{"formula": "Sc₅Hf₂Ta₃Os₁₀", "sg": "No. 166", "xc": "DFT-r2SCAN", "shear modulus [GPa]": 124, "Young's modulus [GPa]": 317}
{"formula": "K₂S₂", "sg": "No. 64", "xc": "r2SCAN+rVV10", "shear modulus [GPa]": 7, "Young's modulus [GPa]": 20}
{"formula": "Ti3Ta2WO14", "sg": "P21/m", "xc": "r2SCAN+rVV10", "shear modulus [GPa]": 58, "Young's modulus [GPa]": 153}
{"formula": "Sc₄V₇C₉", "sg": "No. 8", "xc": "DFT-r2SCAN", "shear modulus [GPa]": 135, "Young's modulus [GPa]": 328}